{"compound": "Ta₂NbMo₈", "space_group": "C2/m", "method": "r²SCAN", "average volume per atom [Å^3/atom]": 16.2}
{"compound": "Sc₃AlN₄", "space_group": "P4̄3m", "method": "r²SCAN", "average volume per atom [Å^3/atom]": 13.4}
{"compound": "Ta2Co3Cu3", "space_group": "Cm", "method": "PET-OMat-S (machine-learned potential)", "average volume per atom [Å^3/atom]": 12.7}
{"compound": "AuAsO₄", "space_group": "C2/c", "method": "r²SCAN", "average volume per atom [Å^3/atom]": 15.3}
{"compound": "Co₄Pd", "space_group": "R3̄m", "method": "MEAM (force field)", "average volume per atom [Å^3/atom]": 11.9}
{"compound": "Zn₄Sn₃SiP₈", "space_group": "C2", "method": "PET-MAD-S 1.6 (machine-learned potential)", "average volume per atom [Å^3/atom]": 21.7}
{"compound": "Pb2TeSe", "space_group": "Pmmm", "method": "PET-OMat-S (machine-learned potential)", "average volume per atom [Å^3/atom]": 32.7}
{"compound": "CuAgCdSnSe₄", "space_group": "C2", "method": "r2SCAN-L", "average volume per atom [Å^3/atom]": 26.6}